compound  symmetry  system  functional  remark  migration barrier [eV]
Mo  Im-3m  jump of one solute Cu atom into a neighboring Mo vacancy, 2.73 Å jump with fractional vector 0.5, 0.5, 0.5  DFT-PBEsol  not checked against measurements  0.52
columbium (Nb)  Im-3m, No. 229  vacancy-mediated jump of one Ga solute atom into an adjacent vacant Nb site, jump distance 2.86 Å, fractional displacement (0.5, 0.5, 0.5)  DFT-r2SCAN  not checked against measurements  0.79
Ru  P63/mmc  jump of one solute Ag atom into a neighboring Ru vacancy, 2.7 Å jump with fractional vector 1, 1, 0  DFT-r2SCAN  not checked against measurements  1.38